First-principles data

compound & symmetry & measured & method & result \\
\hline
FeNiSi$_4$ & P4/mmm & - & DFT (r2SCAN) & volume 13 Å3/atom \\
TaGaAl$_2$ & I4/mmm & - & DFT (r2SCAN) & ΔH$_f$ -0.3 eV/atom \\
CsNbO$_2$F$_2$ & P4/mmm & - & DD-r2SCANH with spin-orbit coupling & difference between the lowest direct and fundamental band gaps (E$_{dir}$ − E$_g$) in DD-r2SCANH 0.99 eV \\
K$_2$NiPt$_2$Te$_4$ & Fmmm & - & r2SCAN+rVV10 & maximum eigenvalue of the hole effective-mass tensor 4.52 m0; energy separation between the highest and second-highest valence bands at the VBM k-point 0.54 eV; closest approach in energy of the next band to the lowest conduction band in the vicinity of the CBM 0.27 eV; smallest separation ΔE$_{min}$ to the next band for near-edge hole states 0.41 eV; averaged effective mass of the heavier carrier type (electron or hole) 0.63 m0 \\
AgBr & P4/nmm & AgBr (Fm-3m): density 6.47 g/cm³ (single crystal, 293 K); AgBr (phase not stated): smallest direct gap 4.44 eV (4.2 K, exciton peak plus binding energy, optical absorption) & HSE06+D3 & calculated E$_g$^dir 2.70 eV; crystal density 6.66 g/cm³ \\
ZrAl$_2$B$_4$ & Immm & - & DFT (PBEsol) & magnetization M 0.0 Bohr magnetons per atom \\
CaB2O4 & C2 & - & hybrid DFT (HSE06) & calculated E$_g$ 7.1 eV \\
Sr$_2$Cu$_2$HfS$_5$ & C2/m & - & r2SCAN, of the electrons alone, at long wavelengths & index of refraction (n) 2.690; Δn 0.345 \\
LiPdH2 & P63/mmc & - & DFT (r2SCAN) & ΔH$_f$ -0.2 eV/atom \\
HgBO$_2$ & C2 & - & hybrid DFT (HSE06) & magnetization M 0.0 Bohr magnetons per atom \\
V$_3$Re$_4$Si & R$\bar{3}$m & - & PBEsol with the coupling to phonons & Sommerfeld constant γ 18.49 mJ/(mol K²) \\
K$_2$AlF$_5$ & P4/mmm & - & r2SCAN+rVV10 & shear modulus of elasticity 20 GPa; tensile modulus 50 GPa \\